[HSE06+D3(BJ)] TiZrSe4 (C2/m), neutral titanium on the zirconium site, 36-atom supercell: DOS within ~0.4 eV of EF = 0.058 states/eV per atom
[r2SCAN meta-GGA] RuBa2N2 (I4/mmm), neutral ruthenium monovacancy, 25-atom supercell: average displacement of first-nearest-neighbor atoms away from the defect site = 0.637 Å, maximum atomic displacement in the host lattice = 0.698 Å
[HSE06 hybrid DFT] InTi2N (R3m), oxygen at the nitrogen position, site fraction 1/7 (remark: doubtful: the average over energy may be far from the value at the Fermi level itself, and can even change the other way): DOS within ~0.4 eV of EF = 0.362 states/eV per atom
[HSE06 hybrid DFT] TlAgI2(1 0 0) (I4/mcm), 8.2 Å thick layer: E_surf = 0.1 J m⁻²
[SCAN+rVV10] K2P3 (Fmmm): calculated largest Eg near the Fermi energy = 0.969 eV, calculated highest occupied to lowest unoccupied eigenvalue gap = 0.969 eV
[HSE03] Cu11NiLa (P-1), neutral nickel on the copper site (next to 8 Cu and 2 Ni), 26-atom supercell: DOS within ~0.4 eV of EF = 0.308 states/eV per atom
[r2SCAN+rVV10] cinnabar-type HgSe, germanium at the mercury position, site fraction 1/12: lattice constant a = 4.187 Å, lattice constant c = 9.906 Å, mean distance between the dopant and its 2 nearest neighbours = 2.654 Å, volume change per atom = -1.837 %
[HSEsol] InCuMg2S4(1 0 0) (I-42m), 5.6 Å thick layer: valence band maximum below the vacuum level = 5.6 eV